Calculated properties

r²SCAN predicts that cubic YScAgGa (F-43m) has an absorption cross section per unit volume of a small sphere in water from 400 to 700 nm of 17 μm²/μm³ and an absorption cross section per unit volume of a small sphere in water from 700 to 1350 nm of 6.3 μm²/μm³.